First-principles data

When wolframite-type scandium orthoniobate is calculated with r2SCAN, the mean screening shift of O 1s is 1.35 eV.